fluorinated silicate glass (SiOF) containing 7 at.% F (Si36F8O68 cell), reaction Si-F + H2S → Si-SH + HF of one molecule with one Si-F bond, at one 1.58 Å bond picked as typical, with the attacked Si bonded to F at 1.58, O at 1.61, O at 1.61 and O at 1.61 Å, and the leaving F to 1 Si, with the molecule beside it, before it reacts; r2SCAN+rVV10 (remark: the glass is a bond-switching model); Bader charge of the attacked Si: 3.26 e; Bader charge of the leaving F: -0.86 e; Bader charge of the molecule's S: 0.09 e; Bader charge of the transferred H: -0.02 e
amorphous InGaZnO4 (cooled at 270 K/ps), O atom (bonded to 2 In and 1 Ga; 3.31 Å from the defect) at two interstitial H from a split H2 (charge 0; as one H on metal and a hydroxyl; the metals nearest to either H are Zn at 1.7 Å, In at 2.1 Å, Zn at 2.5 Å, Zn at 2.5 Å and In at 2.7 Å); r2SCAN (remark: such values missed their lab check; a learned potential made the glass); quadrupole coupling C_Q of ¹⁷O: 4.94 MHz; field-gradient asymmetry η: 0.89
α-cristobalite SiO2(101) with a single-silanol density of 4.9 nm⁻², reaction Al-O-H* + SiMe3(NMe2) → Al-O-SiMe3* + HNMe2 (next cycle's ligand exchange; following O-H* + AlMe3 → O-AlMe2* + CH4 and then O-AlMe2* + H2O → O-AlMe(OH)* + CH4 and then O-AlMe(OH)* + H2O → O-Al(OH)2* + CH4; the grafted Al is bonded to one O and one OH of the surface), calculated in a cell of 1.63 square nanometers; RPBE//r2SCAN+rVV10 (remark: r2SCAN+rVV10 missed its lab check on barriers; a higher saddle may lie on the way; the barrier may be largely the molecule's release from another site; the saddle covers only a later part of the step; the saddle covers only part of the step; the starting surface has a lower form); reverse barrier (from the adsorbed products): 1.48 eV
diamond cubic Si in Fd-3m, Pt on Si's site next to Se on Si's site, charge 0, spin 1, about C3v symmetry, nucleus: Si with 4 Si at 2.36 Å, 7.7 Å from the atom with the most spin, mean of 6 alike; DD-PBE0 on HSE06 geometries (remark: the ground state is unsure; sensitive to the k-mesh); net spin on the atom (in its Voronoi cell): 0.014 electrons
amorphous Ga2O3, one Kr atom, at one cell's bottleneck, in a ring of 6 Ga and 6 O atoms, centred 1.96 Å from the nearest atom of the undisturbed glass, closest contact Kr to O 2.52 Å; rev-vdW-DF2 on r2SCAN+rVV10 geometries (remark: not checked against measurements; a learned potential made the glass; bonds of the glass change; the barrier is only a lower bound for its path; a lower path may be missing); barrier to permeation (highest point of the easiest path through the glass, relative to the free gas): 4.79 eV; barrier to diffusion (highest point of the easiest path through the glass, relative to the lowest site): 3.38 eV
SiH2Cl adsorbed on Ru/Si-terminated CsCl-type RuSi(110) precovered with 12.3 O per nm², 0.97 nm² of surface per periodic cell; rev-vdW-DF2 (remark: the surface itself rearranges; the layer rearranges into a lower form than its reference; the search may have missed a lower arrangement of the layer; may include a further rebuilding of the surface); shortest bond from adsorbate Si to surface Ru: 2.50 Å; shortest bond from adsorbate Si to surface Si: 2.92 Å; longest Si-H bond length within the adsorbate: 1.50 Å; Si-Cl bond length within the adsorbate: 2.08 Å
N on O's site near the interface of amorphous Al2O3 on amorphous InGaZnO4, 6.6 Å into the amorphous InGaZnO4 from interface 2, at a site bonded to 2 Ga + 1 In + 1 Zn; HISS (remark: one site in one model; a metastable level in HSE06; the glass itself may hold the carrier; includes a wider rearrangement of the stack; not converged with the cell's size; an unsure charge correction; the same calculation in HSE06 missed its lab check); transition level above valence band of amorphous InGaZnO4 (+5/+4): 2.90 eV; transition level above valence band of amorphous InGaZnO4 (+4/+3): 3.24 eV
CoSi2 (cobalt disilicide) in Fm-3m, vanadium on the Si site, chemical potentials bounded by the elemental phases or spontaneous vacancy formation, competing compounds not considered; PBEsol on r2SCAN geometries (remark: not checked against measurements); solution energy (Co-rich, V from bulk V): -0.55 eV; solution energy (Si-rich, V from bulk V): 0.32 eV
amorphous mixed oxide of indium, gallium and zinc in the atomic proportions 2:1:3, Zn atom (bonded to 4 O at 1.88 to 2.23 Å), pristine structure from quench run 4; r2SCAN (remark: such values missed their lab check; a learned potential made the glass); quadrupole coupling C_Q of ⁶⁷Zn: 28.0 MHz; field-gradient asymmetry η: 0.69
amorphous mixed oxide of indium, gallium and zinc in the atomic proportions 1:3:6, Ga atom (neighbours O at 1.80, 1.82 and 1.84 Å; nearest metal Zn at 2.66 Å; 2.26 Å from the defect) at an O vacancy holding one H (charge 0; as H on metal; the missing O was bonded to 2 Ga and 1 Zn; nearest metals Ga at 1.7 Å, Zn at 2.0 Å, Ga at 2.3 Å, Zn at 3.2 Å and Ga at 3.3 Å); HSE06 on r2SCAN geometries (remark: not checked against measurements; a learned potential made the glass; this method's Ga and In couplings were 30 to 70% too small in two measured radicals; the isotropic part lacks core polarization; this form is never the stable one in HSE06); isotropic ⁶⁹Ga hyperfine coupling: 690 MHz; principal ⁶⁹Ga hyperfine value (smallest in size): 629 MHz; principal ⁶⁹Ga hyperfine value (middle in size): 634 MHz; principal ⁶⁹Ga hyperfine value (largest in size): 806 MHz
the reaction AlH(CH3)2* → Al(CH3)2* + H* on Al-terminated Al3Ti(110) precovered with 10.0 Cl per nm², 1.4 nm² cell; optB88-vdW//rev-vdW-DF2 (remark: this method puts whole depositions too far uphill; the surface itself rearranges; an adsorbed state may be short-lived; the layer rearranges into a lower form than its reference; the layer has a lower arrangement that the search missed; may include a further rebuilding of the surface); reaction energy (each species adsorbed separately): -0.39 eV
Y/P co-substituted Pca2₁ Hf0.5Zr0.5O2 (Y on 3.12% of cation sites, P on 3.12% of cation sites), σ = 0, Hf15Zr15YPO64 SQS (one configuration), monodomain, direction 1 = longest axis, direction 3 = +P defined from the fluorite structure; HSE06 (remark: not checked against measurements); piezoelectric constant e33: -1.21 C/m²; piezoelectric constant e31: -2.01 C/m²; piezoelectric constant e32: -1.59 C/m²; piezoelectric constant e15: -0.26 C/m²; piezoelectric constant e24: 0.55 C/m²